DFT results

Compound	Symmetry	Theory	Remark	Result
monoclinic Sr5MgSeS5	Cm, no. 8	r2SCAN	-	orientationally averaged effective hole mass (harmonic average) 0.559 m0; highest Γ-point phonon frequency of the simulation cell 254.4 1/cm; ΔH_mix relative to Sr5MgS6 (C2/m) and Sr5MgSe6 (C2/m) 3.654 meV atom⁻¹
trigonal ordered CdBe2S1.5Se1.5	P3m1, no. 156	r2SCAN	-	orientationally averaged effective hole mass (harmonic average) 0.669 m0
Mg2AsP7	P1	BEEF-vdW	-	orientationally averaged effective hole mass (harmonic average) 0.386 m0; modulus of rigidity (Hill average) 36.77 GPa; isotropic Young's modulus in the Voigt–Reuss–Hill (VRH) scheme 90.63 GPa; highest Γ-point phonon frequency of the simulation cell 464.4 1/cm; ΔH_mix relative to MgP4 (P21/c) and MgAs4 (P21/c) 14.88 meV atom⁻¹; ν (Hill average) 0.232
TiSi3C4	R3m	r2SCAN+rVV10	-	orientationally averaged effective hole mass (harmonic average) 0.699 m0
rhombohedral rubidium indium oxide RbInO2	R3m, no. 160	PBEsol	doubtful	orientationally averaged effective hole mass (harmonic average) 1.825 m0
tetragonal silver calcium tin sulfide Ag2CaSnS4	I-42m, no. 121	r2SCAN	doubtful	orientationally averaged effective hole mass (harmonic average) 0.615 m0
As4Se5	P21/m	MS0	-	orientationally averaged effective hole mass (harmonic average) 0.812 m0
Mg2Cd2SeTe3	Amm2	GLLB-SC	-	orientationally averaged effective hole mass (harmonic average) 0.394 m0
HfGe2Si3N8	R-3m	LDA	-	orientationally averaged effective hole mass (harmonic average) 0.522 m0
rhombohedral BSiPN4	R3, no. 146	optPBE-vdW	-	orientationally averaged effective hole mass (harmonic average) 1.203 m0; modulus of rigidity (Hill average) 86.74 GPa; isotropic Young's modulus in the Voigt–Reuss–Hill (VRH) scheme 228.0 GPa; C11 438.1 GPa; C12 107.0 GPa
trigonal silver tin fluoride Ag2SnF6	P-31m, no. 162	r2SCAN+D3(BJ)-ATM	doubtful	orientationally averaged effective hole mass (harmonic average) 2.809 m0
monoclinic yttrium silver tin sulfide YAgSn2S4	P2/m, no. 10	r2SCAN	doubtful	orientationally averaged effective hole mass (harmonic average) 0.291 m0
triclinic ordered CdAlSi0.5Ge0.5N3	P1, no. 1	mBJ	-	orientationally averaged effective hole mass (harmonic average) 1.711 m0
trigonal ordered Ba0.5Sr0.5Ga2O4	P-31m, no. 162	r2SCAN	doubtful	orientationally averaged effective hole mass (harmonic average) 3.151 m0
trigonal ordered Hf0.8Zr0.2S1.2Se0.8	P3m1, no. 156	r2SCAN+D3(BJ)-ATM	-	orientationally averaged effective hole mass (harmonic average) 0.343 m0
Ba3SrTaNbS9	P3m1	SCAN	-	orientationally averaged effective hole mass (harmonic average) 0.798 m0